Simulation summary

Crystal	Space group	Functional	Remark	Energy relative to the composition-weighted average of Ba₂Ag₅BiS₆ and Ba₂Ag₅BiSe₆ in their C2/m forms [meV atom⁻¹]
Ag₅Ba₂BiS₄Se₂	No. 12	rev-vdW-DF2	doubtful: it includes the strain energy of another functional's geometry	3.4